According to ωB97M-V//ωB97X-D3(BJ), the gas-phase dissociation RhCp(PH3) → RhCp + PH3 (remark: not checked against measurements; a ground state's spin is unsure) has a bond dissociation energy at 0 K of 1.39 eV. According to B2GP-PLYP-D3(BJ)//ωB97X-D3(BJ), the gas-phase dissociative ionization e⁻ + GaMeEt → GaEt + CH3⁺ + 2 e⁻ (remark: not checked against measurements) has a thermochemical threshold energy at 0 K of 11.21 eV.